{"compound": "O_i point defect near the interface of a-ZrO2 on a-Al2O3", "system": "host a-ZrO2, depth from interface 1: 5.3 Å, bonded neighbors: 3 Zr at q = +2, 3 Zr at q = -2", "method": "HISS", "remark": "one site in one model; a metastable level in HSE06; not converged with the cell's size; its depth differs with its charge; the same calculation in HSE06 missed its lab check", "E(-1/-2) − EV, with EV of amorphous ZrO2 [eV]": 1.93}